{"compound": "trigonal LiCsGeF6", "space_group": "P312, No. 149", "system": "-3% (0001) biaxial strain", "method": "DFT (r2SCAN)", "V/N [A^3/atom]": 16.0}
{"compound": "tetragonal RuCoSrGe2", "space_group": "I-4m2, No. 119", "method": "r2SCAN+rVV10", "V/N [A^3/atom]": 18.1}
{"compound": "tetragonal PtSrGe3", "space_group": "I4mm, No. 107", "system": "at 5 GPa", "method": "DFT (r2SCAN)", "V/N [A^3/atom]": 19.6}
{"compound": "Pd7Sn", "space_group": "Fm-3m", "method": "HSEsol", "V/N [A^3/atom]": 14.9}